G0W0@r²SCAN, plus r²SCAN's shift by spin-orbit coupling predicts that BaV₂O₆·H₂O [P2₁2₁2₁, no. 19] (r2SCAN-optimized structure) has a calculated least direct gap of 5.42 eV. DFT (r2SCAN) predicts that Au₄In₃Si [Pmm2, no. 25] has a field gradient's asymmetry (Si) of 0.16. r²SCAN + spin-orbit coupling predicts that Co4Rh5 [I4/mmm] has a magnetic anisotropy constant of -0.89 MJ/m³ and a magnetic anisotropy energy of -0.16 meV per magnetic atom. HSE06 + spin-orbit coupling gives free holes in Ge₃TeSe₂ [P3m1, no. 156] a Seebeck coefficient at 900 K (doping 1e+18 per cm³) of -12 μV/K. r²SCAN with HSE06 band edges predicts that Oᵢ in Y₃InO₆ [R-3, no. 148] has a transition level above valence band (+2/+1) of 0.09 eV. DFT (r2SCAN) gives Sr(N₃)₂ [Fddd, no. 70] (300 K) a lattice thermal conductivity within one 100 nm grain (a) of 2.2 W/(m K), a lattice thermal conductivity within one 100 nm grain (b) of 2.4 W/(m K) and a lattice thermal conductivity within one 100 nm grain (c) of 1.5 W/(m K). r²SCAN+U gives BiW4O12 [Fmmm] a volume of 13.3 Å³ per atom. r²SCAN + spin-orbit coupling predicts that HfVF₆ [C2/m, no. 12] has a magnetic anisotropy constant of 0.0057 MJ/m³ and a magnetic anisotropy energy of 0.0047 meV per magnetic atom. DFT (r2SCAN) gives Cu₃TeS₃Cl [R3m, no. 160] a rms displacement at 298 K (Cl, c) of 0.116 Å and a rms displacement at 298 K (Cl, perpendicular to c) of 0.123 Å. r²SCAN + spin-orbit coupling predicts that free holes in HfZr₂Se₆ [P-3m1, no. 164] (remark: The undoped crystal's own electrons and holes change the coefficient by 10 μV/K or more up to 10¹⁸ per cm³ at 600 K and up to 10¹⁹ at 900 K, and the second set's often at heavier doping and lower temperature too. Those values hang on the gap, and on giving electrons and holes the same relaxation time. r2SCAN usually makes a gap too narrow. HSE06 gives these bands a gap of 0.82 eV) has a highest power factor over relaxation time (300 K) of 8.3 ×10¹⁰ W/(m K² s), a highest power factor over relaxation time (600 K) of 23 ×10¹⁰ W/(m K² s) and a highest power factor over relaxation time (900 K) of 39 ×10¹⁰ W/(m K² s). HSE06 + spin-orbit coupling gives holes in MoNiP2 [P63/mmc] a Seebeck coefficient at 300 K (doping 1e+21 per cm³) of 1 μV/K. HSE06 + spin-orbit coupling gives LaCuMgSe3 [P21/m] a undoped Seebeck coefficient (best conducting, 900 K) of 6 μV/K. r²SCAN shifted to the HSE06 gap gives AgAsS [Pnma, no. 62] an onset of direct absorption at 10 per μm of 1.42 eV. HSE06 + spin-orbit coupling gives Ba5SrTe6 [C2/m] a undoped conductivity over relaxation time (900 K) of 3.1e-05 ×10¹⁸ per Ω m s. AM05 predicts that Na [Im-3m] has a bulk modulus of 7 GPa. When it is measured, the bulk modulus is 6.3 GPa (bcc). r²SCAN + spin-orbit coupling predicts that FeCoRh₄Ga₂ [P4/mmm, no. 123] has a magnetic anisotropy constant of 0.10 MJ/m³, a magnetic anisotropy energy of 0.033 meV per magnetic atom, a magnetic anisotropy field of 0.32 T, a magnetic hardness parameter of 0.45 and a bound on the energy product of 118 kJ/m³.